1. HgPdLa (P-62m): r2SCAN meta-GGA ΔE_f -0.79 eV per atom